Q: What does HSE06 hybrid DFT give for Al2Si2O5(OH)4 [Cc]?
A: The computed E_gap is 7.1 eV.

Task: estimate the r2SCAN meta-GGA result for HfTaNb6 [Amm2].
Answer: Bader volume averaged over Hf sites 16.2 Å^3, Bader volume averaged over Ta sites 20.3 Å^3 and Bader volume averaged over Nb sites 18.6 Å^3

Task: estimate the r2SCAN meta-GGA result for Ni2Y2Zr3 [C2/m].
Answer: electronic DOS at the Fermi energy 1.09 per eV per atom

Task: estimate the r2SCAN meta-GGA result for K3O7ScSi2 [P6_3/mmc].
Answer: average electron effective mass 0.66 mₑ